Calculated properties

## non-crystalline In–Ga–Zn oxide with [In]:[Ga]:[Zn] = 2:3:1, O atom (bonded to 1 In, 1 Ga and 1 Zn at 1.84 to 2.04 Å), melt-quench model no. 7, without defects
HSE06 on r2SCAN geometries results
remark: such values missed their lab check; a learned potential made the glass
electric quadrupole coupling constant C_Q of the O-17 nucleus: 4.77 MHz

## reaction Rh(acac)(cod)* → Rh(CH3C(O)CHC(CH2)O)(cod)* + H* on Rh(111) precovered with 15.9 Zn per nm², 1.57 nm² cell, acac: acetylacetonate, cod: 1,5-cyclooctadiene
rev-vdW-DF2 results
remark: this method missed its lab check on clean surfaces' barriers; it binds differently on the clean surface
transition-state destabilisation relative to the clean surface, both energies referenced to the gas (positive = less stable): 2.79 eV

## a-In-Zn-O (cation ratio In:Zn = 1:3), Zn atom (bonded to 5 O; to 4 O without the defect; 2.19 Å from the defect) at an O vacancy (charge +2; the missing O was bonded to 1 In and 2 Zn; nearest metals Zn at 2.2 Å, In at 2.2 Å, Zn at 2.2 Å, Zn at 2.5 Å and Zn at 2.8 Å)
r2SCAN results
remark: such values missed their lab check; a learned potential made the glass
QCC C_Q for Zn-67: 27.7 MHz
asymmetry parameter η of the electric field gradient tensor: 0.37

## Si(100)-(2×1) with coadsorbed OH and H (one pair per dimer, all OH along one edge of the dimer row), band of the O-H stretch of OH bonded to Si (one mode per cell) at the reacting site before the step O-H* + O-MoO2Cl* → (O)2MoO2* + HCl (earlier: MoO2Cl2 binds at O-H and loses Cl as HCl), computational cell 1.2 nm² in area
PBEsol results
remark: another conformer than in r2SCAN+rVV10
wave number (harmonic): 3690 cm^-1

## C (Fd-3m), As on C's site next to interstitial C, charge 0, spin 1/2, about Cs symmetry, nucleus: C with 4 C at 1.45 to 1.59 Å, 2.27 Å from the atom with the most spin, mean of 2 alike
DD-PBE0 on HSE06 geometries results
remark: its atoms moved far from the named sites
A_iso(¹³C): 29.9 MHz
dipolar ¹³C hyperfine coupling constant T (A∥ = a_iso + 2T): 3.46 MHz
N↑ − N↓ in the atom's Voronoi cell: 0.028 electrons

## MgZnO2 (Pmc21) with Zr on 12.5% of the Zn sites (2.6×10²¹ cm⁻³), ordered alloy, periodic array of neutral dopants, at the undoped r2SCAN lattice, no spin-orbit coupling
TASK on r2SCAN geometries results
remark: not checked against measurements; the host is distorted throughout the cell; the valence band edge is ill-defined
mean energy of the Zr d level in the conduction band relative to the VBM: 6.17 eV
lowest energy of the zirconium d level in the conduction band, referenced to the top of the valence band: 5.17 eV
energy above the valence band edge of the top of the Zr d level in the conduction band: 7.16 eV
degree of filling of the Zr d-derived band lying in the conduction band: 0.0 %
Zr contribution to the Zr d-derived level in the conduction band: 59 %

## non-crystalline In–Ga–Zn oxide with [In]:[Ga]:[Zn] = 1:4:1, O atom (bonded to 3 Ga; 2.76 Å from the defect) at an O vacancy holding one H (charge -1; as H on metal; the missing O was bonded to 1 In, 1 Ga and 1 Zn; nearest metals Ga at 1.7 Å, In at 2.0 Å, Zn at 2.2 Å, Ga at 3.2 Å and Ga at 3.7 Å)
LAK on r2SCAN geometries results
remark: such values missed their lab check; a learned potential made the glass; metals trap two of the electrons, and in HSE06 such forms are almost never as stable as charge +1
electric quadrupole coupling constant C_Q of the O-17 nucleus: 5.82 MHz

## reaction intermediate along the gas-phase insertion pathway from AlCl3 and GeH2 to Al(GeH2Cl)Cl2, singlet state, old and new bonds both present
ωB97M-V//ωB97X-D3(BJ) results
remark: not checked against measurements
H_rel (298 K, separated reactants as zero): -112.7 kJ/mol

## non-crystalline In–Ga–Zn oxide with [In]:[Ga]:[Zn] = 3:1:1, Zn atom (neighbours O at 1.89, 1.95, 2.02 and 2.06 Å; nearest metal In at 3.03 Å; 2.35 Å from the defect) at interstitial H (charge +1; as a hydroxyl; nearest metals Zn at 2.4 Å, Zn at 2.4 Å, In at 2.7 Å, In at 2.9 Å and Ga at 3.0 Å)
HSE06 ΔSCF on r2SCAN geometries results
remark: not checked against measurements; a learned potential made the glass; without the cell's charged background, about 0.2 eV higher per unit of positive charge
Zn 2p XPS binding energy shift vs. the mean over Zn atoms in the defect-free film: 0.28 eV

## CH3NC(CH2)NCH3 adsorbed on Al/Cu-terminated θ-CuAl2(101)
RPBE//rev-vdW-DF2 results
remark: the same calculation in rev-vdW-DF2 missed its lab check
formation energy relative to CH4(g), NH3(g) and H2(g): 5.66 eV

## Cl/Si0.5Ge0.5(100)-(2×1) with two Cl per dimer, one on each atom, reacted MgCp2 (turned into C10H10ClMg (with Cl from the slab, on Cl and Si)), adsorption density 0.82 nm⁻²
r2SCAN on r2SCAN+rVV10 geometries results
remark: one random arrangement of the alloy; other products may be lower
change in vacuum level on adsorption (after minus before): -0.39 eV

## rutile tin(IV) oxide, substitutional Ga on the Sn site next to substitutional Ga on the Sn site (Ga(Sn)–Ga(Sn)), charge -1, spin 1/2, about Cs symmetry, nucleus: Ga with 6 O at 1.92 to 2.17 Å, part of the defect, 2.17 Å from the atom with the most spin
PBEsol on HSE06 geometries results
remark: the isotropic part lacks core polarization
⁶⁹Ga isotropic hyperfine coupling: -41.6 MHz
anisotropic part (A∥ − a_iso)/2 of the ⁶⁹Ga hyperfine interaction: -0.41 MHz